Compound, Symmetry, Method, Result
Ba3SiO5, I4/mcm, r2SCAN, mean coefficient of linear thermal expansion at 100 K 14.1 ×10⁻⁶ K⁻¹; mean coefficient of linear thermal expansion at 200 K 17.3 ×10⁻⁶ K⁻¹; mean coefficient of linear thermal expansion at room temperature 18.3 ×10⁻⁶ K⁻¹; mean coefficient of linear thermal expansion at 400 K 18.8 ×10⁻⁶ K⁻¹; mean coefficient of linear thermal expansion at 500 K 19.1 ×10⁻⁶ K⁻¹
Ba4IrO6 (barium iridium oxide), "R-3c, no. 167", r2SCAN, mean coefficient of linear thermal expansion at 100 K 7.5 ×10⁻⁶ K⁻¹; mean coefficient of linear thermal expansion at 200 K 10.7 ×10⁻⁶ K⁻¹; mean coefficient of linear thermal expansion at room temperature 11.9 ×10⁻⁶ K⁻¹; mean coefficient of linear thermal expansion at 400 K 12.4 ×10⁻⁶ K⁻¹; mean coefficient of linear thermal expansion at 500 K 12.6 ×10⁻⁶ K⁻¹; mean coefficient of linear thermal expansion at 700 K 12.9 ×10⁻⁶ K⁻¹
Ti7NbN8, Fm-3m, r2SCAN, mean coefficient of linear thermal expansion at 100 K 2.9 ×10⁻⁶ K⁻¹; mean coefficient of linear thermal expansion at 200 K 6.0 ×10⁻⁶ K⁻¹; mean coefficient of linear thermal expansion at room temperature 7.6 ×10⁻⁶ K⁻¹; mean coefficient of linear thermal expansion at 400 K 8.5 ×10⁻⁶ K⁻¹; mean coefficient of linear thermal expansion at 500 K 9.0 ×10⁻⁶ K⁻¹; mean coefficient of linear thermal expansion at 700 K 9.4 ×10⁻⁶ K⁻¹
SnMoO2 (tin molybdenum oxide), "P2/c, no. 13", r2SCAN+U+rVV10, mean coefficient of linear thermal expansion at 200 K 4.7 ×10⁻⁶ K⁻¹; mean coefficient of linear thermal expansion at room temperature 6.0 ×10⁻⁶ K⁻¹; mean coefficient of linear thermal expansion at 400 K 6.6 ×10⁻⁶ K⁻¹; mean coefficient of linear thermal expansion at 500 K 6.9 ×10⁻⁶ K⁻¹; mean coefficient of linear thermal expansion at 700 K 7.2 ×10⁻⁶ K⁻¹; mean coefficient of linear thermal expansion at 1000 K 7.3 ×10⁻⁶ K⁻¹
Bi6WO12, R-3, r2SCAN+rVV10, mean coefficient of linear thermal expansion at 1000 K 8.9 ×10⁻⁶ K⁻¹
TbMn2Si2 (terbium manganese silicide), "I4/mmm, no. 139", r2SCAN, mean coefficient of linear thermal expansion at 1000 K 12.7 ×10⁻⁶ K⁻¹
HgCd3Te4, P-43m, r2SCAN+rVV10, mean coefficient of linear thermal expansion at 100 K 2.0 ×10⁻⁶ K⁻¹; mean coefficient of linear thermal expansion at 200 K 3.8 ×10⁻⁶ K⁻¹; mean coefficient of linear thermal expansion at room temperature 4.2 ×10⁻⁶ K⁻¹; mean coefficient of linear thermal expansion at 400 K 4.4 ×10⁻⁶ K⁻¹; mean coefficient of linear thermal expansion at 500 K 4.4 ×10⁻⁶ K⁻¹; mean coefficient of linear thermal expansion at 700 K 4.5 ×10⁻⁶ K⁻¹
tin disulfide, "Fd-3m, no. 227", r2SCAN, mean coefficient of linear thermal expansion at 1000 K 10.0 ×10⁻⁶ K⁻¹; mean coefficient of linear thermal expansion at 1300 K 10.1 ×10⁻⁶ K⁻¹